Computed values

TiCoIr2 (space group P4mm, tetragonal) was studied in PW91, where its density of states within about 0.2 eV of the Fermi level equals 1.073 states/eV per atom and its mean Fermi velocity equals 2.363 10⁵ m/s.